First-principles data

At the DFT-r2SCAN level, RbHgF5 in C2/m, #12 shows a magnitude of the Hg quadrupole coupling constant of 334 MHz and a position of the highest-frequency peak in the mercury NQR spectrum of 167 MHz. According to DFT-r2SCAN, BaRhIrZn in R3m, #160 has a main component Vzz of the EFG tensor at Ir of 14.8 ×10²¹ V/m², a η of the EFG at Ir of 0.00, a magnitude of the Ir quadrupole coupling constant of 292 MHz and a position of the highest-frequency peak in the iridium NQR spectrum of 146 MHz. At the r²SCAN+rVV10 level, the 197Au Mössbauer spectrum of Au(AsF6)F in P21/c shows a nuclear quadrupole splitting of Au of -2.30 mm/s, a main component Vzz of the EFG tensor at Au of -20.9 ×10²¹ V/m² and a η of the EFG at Au of 0.47. At the DFT-r2SCAN level, Sc4MgAgIn2 in R-3m shows a C44 of 31.7 GPa. At the DFT-r2SCAN level, Ta6MnFe in I4/mmm shows a mean spins by Hirshfeld partitioning (Mn) of 0.44 μB and a mean spins by Hirshfeld partitioning (Fe) of 1.56 μB. According to DFT-r2SCAN, Au-197 Moessbauer spectrometry of Ca2AuZn2P3 in P63/mmc, #194 has a nuclear quadrupole splitting of Au of 6.31 mm/s, a main component Vzz of the EFG tensor at Au of 59.5 ×10²¹ V/m² and a η of the EFG at Au of 0.00. According to r²SCAN with HSE06 band edges, a Mo antisite on the La site in La2MoO6 in I41/acd, #142 (in the growth limit that most favours this defect) has a defect formation energy with EF halfway between the VBM and CBM of 0.03 eV. According to r²SCAN+rVV10, a film of orthorhombic FeB(001) on trigonal Sb2Te(0001) has a work of separation of 1.25 J m-2, a shortest distance across the interface of 2.31 Å and a Φ(FeB) − Φ(Sb2Te) of 0.39 eV. At the DFT-r2SCAN level, ZrPd2Pt in Cmcm, #63 shows a main component Vzz of the EFG tensor at Pt of 20.0 ×10²¹ V/m² and a η of the EFG at Pt of 0.14. According to PBE0, a Si-on-Zr substitution next to a Ge-on-Zr substitution in m-zirconium oxide (remark: some electrons of Ge_Zr–Si_Zr(-4) may be the host's own; some electrons of Si_Zr(-2) may be the host's own; a level of Ge_Zr–Si_Zr may be missing) has a pair binding energy for Ge_Zr′′ + Si_Zr′′ -> (Ge_Zr-Si_Zr)′′′′ (isolated defects minus complex) of -0.29 eV. At the r²SCAN+U+rVV10 level, TlSrFe2Br8 in P1, #1 shows a magnetization M of 0.00 μB per atom. At the r²SCAN+rVV10 level, Zn2OsCl8 in P-1, #2 shows a m*e (∥ layers) of 8.8 m_e, a conduction-band density-of-states effective mass of 12 m_e, a Nc at 300 K of 1e+21 cm^-3, a ΔE to next CB (same spin) of 0.23 eV, an effective mass (holes) of 3.6 m_e and an effective mass of holes within the layers of 3.1 m_e. At the r²SCAN + SOC level, Ti2MnPt3 in P4/mmm, #123 shows an anisotropy constant K of -0.79 MJ/m³ and a magnetic anisotropy energy (MAE) of -0.45 meV per magnetic atom. According to DFT-r2SCAN, amorphous AlN on GaSb (remark: a learned potential made the glass; this method failed its lab check) has a density of the dielectric of 2.978 g/cm^3 and a high-frequency dielectric constant of the insulator of 4.407. According to DFT-r2SCAN, Ba2IrGa3 in P63/mmc, #194 has a magnitude of the Ir quadrupole coupling constant of 299 MHz and a position of the highest-frequency peak in the iridium NQR spectrum of 150 MHz. At the DFT-r2SCAN level, Nb2Co3Rh3 in Pmmm, #47 shows a magnetic ordering (Curie) temperature of 286 K. At the r²SCAN + SOC level, HfCrGe in P-62m, #189 shows an orbital moment of Hf for c-axis magnetisation of -0.038 μ_B and a μ_orb of Hf (spins ∥ a) of -0.037 μ_B. At the DFT-r2SCAN level, LaPdPtIn in P-6m2 shows a main component Vzz of the EFG tensor at Pt of 15.4 ×10²¹ V/m² and a η of the EFG at Pt of 0.00. According to DFT-r2SCAN, UNiSi in Pnma, #62 has a ρλ along the worst axis of 57.8 ×10⁻¹⁶ Ω m². According to DFT-r2SCAN, Ba4PtAu2 in C2/m, #12 has a main component Vzz of the EFG tensor at Pt of -5.07 ×10²¹ V/m², a η of the EFG at Pt of 0.61, a main component Vzz of the EFG tensor at Au of -0.96 ×10²¹ V/m², a η of the EFG at Au of 0.05, a magnitude of the Au quadrupole coupling constant of 12.7 MHz and a position of the highest-frequency peak in the gold NQR spectrum of 6.34 MHz. According to DFT-r2SCAN, Ir-193 Moessbauer spectrometry of CaIrSn5 in P4/mmm, #123 has a nuclear quadrupole splitting of Ir of 1.30 mm/s, a main component Vzz of the EFG tensor at Ir of 8.43 ×10²¹ V/m² and a η of the EFG at Ir of 0.00. At the r²SCAN+rVV10 level, the 193Ir Mössbauer spectrum of InIrSe3 in R-3 shows a nuclear quadrupole splitting of Ir of 1.32 mm/s, a main component Vzz of the EFG tensor at Ir of 8.57 ×10²¹ V/m² and a η of the EFG at Ir of 0.00. According to DFT-r2SCAN, the 197Au Mössbauer spectrum of Eu2Au6Al3 in R-3c has a nuclear quadrupole splitting of Au of 2.25 mm/s, a main component Vzz of the EFG tensor at Au of 19.8 ×10²¹ V/m² and a η of the EFG at Au of 0.66. According to r²SCAN + SOC, Ba2AgCuS2F2 in P-4m2, #115 has an intrinsic charge-carrier density (ni, 900 K) of 8.5e+14 cm^-3.